At the r²SCAN level, barium palladium gallium arsenide (Ba2Pd4GaAs3) (No. 115) shows a real part of the relative permittivity at 633 nm of -4.8 and an absorptive part ε2 of the complex permittivity for 633 nm light of 11.

At the r²SCAN level, lanthanum platinum gold arsenide (La2Pt3AuAs4) (No. 115) shows a wavelength at the reflectance minimum of 650 nm and a reflectance at the dip of 43 %.

According to r²SCAN, WNiIr intermetallic (No. 44) has a closest W–Ir contact distance of 2.64 angstrom and a closest W–Ni contact distance of 2.65 angstrom.

According to r²SCAN, CrTi4Se8 (C2/m) has a modulus of elasticity in shear of 36.6 GPa, a Young's modulus E of 88.2 GPa, a transverse contraction ratio of 0.21, a mass per unit volume of 5.31 g/cm^3, a bulk modulus (K) of 47.6 GPa and a universal anisotropic index of 0.55.

At the r2SCAN+rVV10 level, cesium sodium cadmium selenide (CsNaCdSe2) (No. 119) shows a ΔE_hull of 0.0 meV atom⁻¹, an atomization energy per atom of 2.89 eV atom⁻¹ and a mass per unit volume of 4.72 g/cm^3.

At the r²SCAN level, silver magnesium aluminum fluoride (AgMgAlF6) (No. 163) shows a formation energy of -3.2 eV atom⁻¹.

According to r²SCAN, barium lanthanum gallium oxide (Ba6La2Ga4O15) (No. 9) has a Ba 5p orbital occupancy per atom of 5.9, an occupied Ba 5p band center relative to the valence band maximum of -10.78 eV, a La 5d orbital occupancy per atom of 1.2, an occupied La 5d band center relative to the valence band maximum of -2.22 eV, a La 4f orbital occupancy per atom of 0.2 and an occupied La 4f band center relative to the valence band maximum of -1.35 eV.

At the r²SCAN level, Y2Pd3 intermetallic (No. 71) shows a ⟨V_Bader⟩(Y) of 15.3 Å^3 and a ⟨V_Bader⟩(Pd) of 24.1 Å^3.